Calculated properties

Formula; Space group; System; Method; Result
GaRbH4; F-43m, no. 216; biaxial ε_∥ = +1%, (111) plane; DFT-r2SCAN; "lattice constant a 7.581 angstrom; calculated density 2.428 g/cm3; average nearest-neighbor distance ⟨d_NN⟩ 1.841 angstrom; distance from rubidium to the closest atom in its first coordination shell 3.140 angstrom; first-shell Rb bond distance (max.) 3.166 angstrom; lattice strain Δd/d_0 of the (111) planes -0.764 %"
SnSTe; I212121, no. 24; uniaxial [100] strain of -2%; DFT-PBEsol; lowest optical-branch frequency at the BZ center (negative for an imaginary mode) -29.17 1/cm